Calculated properties

| Crystal | Space group | Case | Method | Remark | Result |
|---|---|---|---|---|---|
| As₃Ga₂In₄Sb₃ | P3m1 | uniaxial strain ε = -1% along [1-100] | PET-OMat-S (machine-learned potential) | - | total energy per atom referenced to zero strain 0.481 meV/atom; stress along the uniaxial loading direction (positive for tension) -0.505 GPa |
| ordered In₀.₅Al₀.₅P₀.₅As₀.₅ | P3m1 | uniaxial strain ε = -4.5% along [1-100] | DFT (PBEsol) | - | total energy per atom referenced to zero strain 14.62 meV/atom; stress along the uniaxial loading direction (positive for tension) -4.156 GPa |
| Au | Fm-3m | +3% biaxial strain in the (111) plane, other dimensions held | EAM (force field) | - | total energy per atom referenced to zero strain 30.31 meV/atom; average of the two in-plane principal stresses (tension taken as positive) 8.652 GPa |
| BaGeZn | P6₃/mmc | +1.6% equibiaxial strain in (0001) | MACE-MPA-0 (machine-learned potential) | - | total energy per atom referenced to zero strain 3.944 meV/atom; average of the two in-plane principal stresses (tension taken as positive) 1.345 GPa |
| AsB₂Sb | R3m | uniaxial strain ε = -3% along [1-100] | SOGGA | - | total energy per atom referenced to zero strain 11.14 meV/atom; stress along the uniaxial loading direction (positive for tension) -7.604 GPa |
| ordered K₂Si₀.₅Ge₀.₅P₂ | I222 | uniaxial strain ε = -2% along [001] | r2SCAN meta-GGA | - | total energy per atom referenced to zero strain 1.591 meV/atom; stress along the uniaxial loading direction (positive for tension) -0.938 GPa |
| Cu₂NiSc₃ | Cmmm | -1.5% equibiaxial strain in (001) | r2SCAN meta-GGA | doubtful | total energy per atom referenced to zero strain 3.127 meV/atom |
| ordered Ta₀.₂₅Nb₀.₇₅As₀.₅P₀.₅ | Cm | -3.6% equibiaxial strain in (001) | HSE03+SOC | - | total energy per atom referenced to zero strain 44.41 meV/atom; average of the two in-plane principal stresses (tension taken as positive) -12.68 GPa |
| InTe | Fm-3m | +2.4% biaxial strain in the (111) plane, other dimensions held | HSE06 hybrid DFT | - | total energy per atom referenced to zero strain 10.59 meV/atom; average of the two in-plane principal stresses (tension taken as positive) 2.194 GPa |
| ordered KLiSe₀.₅Te₀.₅ | P4mm | uniaxial [110] strain of +2.4%, laterally clamped | DFT (PBEsol) | - | total energy per atom referenced to zero strain 1.947 meV/atom; stress along the uniaxial loading direction (positive for tension) 1.032 GPa |
| Ruddlesden-Popper O₄Sr₂Ti | I4/mmm | shear strain of +3% between the [100] and [001] directions | r²SCAN+rVV10 | - | total energy per atom referenced to zero strain 2.758 meV/atom; τ_shear 2.185 GPa |
| H₂HfSe | R-3m | -3% equibiaxial strain in (0001) | optB88-vdW | - | total energy per atom referenced to zero strain 20.00 meV/atom; average of the two in-plane principal stresses (tension taken as positive) -8.879 GPa |
| ordered Sn₀.₁Ge₀.₃Si₀.₆ | I-4m2 | uniaxial [110] strain of -3%, laterally clamped | DFT (PBEsol) | - | total energy per atom referenced to zero strain 8.308 meV/atom; stress along the uniaxial loading direction (positive for tension) -4.065 GPa |
| BMg₃N₃ | P4/mmm | +3% (001) biaxial strain, out-of-plane dimension fixed | DFT-LDA | - | total energy per atom referenced to zero strain 17.09 meV/atom; average of the two in-plane principal stresses (tension taken as positive) 7.878 GPa |
| AsCu₃S₄ | P-43m | +2.4% (001) biaxial strain, out-of-plane dimension fixed | PET-OMAD-S (machine-learned potential) | - | total energy per atom referenced to zero strain 10.39 meV/atom; average of the two in-plane principal stresses (tension taken as positive) 3.706 GPa |
| Cs₂I₆Po | I4/m | +3% equibiaxial strain in (001) | BLYP+D3 | doubtful | total energy per atom referenced to zero strain 6.060 meV/atom; average of the two in-plane principal stresses (tension taken as positive) 0.589 GPa |